Computed values

Formula & Space group & Case & Theory & Remark & Result \\
\hline
BaSe2 & C2/c & N on Se's site & r2SCAN+rVV10 with HSE06 band edges & - & ZPL (h⁺ capture at q = -1) 1.14 eV; Franck–Condon relaxation energy on hole trapping by the -1 charge state 0.50 eV; mean energy of the phonons coupled to hole capture by a centre of charge -1 24 meV; Huang–Rhys factor (lower bound) for hole capture in the -1 charge state 20.9; classical energy barrier for hole capture by multiphonon emission at charge -1 0.21 eV; emission maximum assuming radiative hole capture by a center of charge -1 0.65 eV \\
hexagonal lithium closo-decaborate (10-11) & P6_422 & outermost layer H (out of BH4), subsurface a half-occupied layer of H, B, LiH, BH3 (out of BH4) and B & r2SCAN & - & displacement of surface hydrogen atoms away from the middle of the slab 0.06 angstrom \\
HfS2 & P63/mmc & (0001) surface, ending in S over Hf & r2SCAN+rVV10 & - & energy per unit area to cleave the crystal 12.2 meV Å⁻²; mean of the two principal surface stresses (tension positive) 0.0 N/m \\
hexagonal zinc telluride & P6_3mc & interstitial Zn (Zn(i)) & r2SCAN+rVV10 with HSE06 band edges & further charges may be stable & zero-phonon transition energy for electron capture by the q = +1 defect 1.31 eV; relaxation energy for electron capture in charge state +1 0.15 eV; mean phonon energy ħω for electron capture at q = +1 19 meV; S (Huang–Rhys, lower bound) for e⁻ capture at q = +1 7.8; classical barrier height Eb for radiationless electron capture at defect charge +1 2.25 eV; emission maximum assuming radiative electron capture by a center of charge +1 1.16 eV \\
trigonal InBiS2 & P3m1 & - & r2SCAN+rVV10 & - & formation energy -0.37 eV atom⁻¹ \\
K2LiGaF6 & Fm-3m & Ni on Li's site, in the growth that favours it most & r2SCAN with HSE06 band edges & further charges may be stable & energy of formation for net charge +3 with the electron chemical potential at the VBM -6.95 eV; energy of formation for net charge +2 with the electron chemical potential at the VBM -6.16 eV; energy of formation for net charge +1 with the electron chemical potential at the VBM -4.79 eV; energy of formation for net charge 0 with the electron chemical potential at the VBM 2.09 eV; energy of formation for net charge -1 with the electron chemical potential at the VBM 11.06 eV \\
Y2(CN2)3 & R-3c & (10-11) surface, ending in CN2 over N, from the bulk band edges & r2SCAN & - & electron affinity χ 2.54 eV \\
Sr3Si4P6 & P21/m & (011) surface, ending in Sr over Sr and SiP2 & r2SCAN & - & WF 3.91 eV \\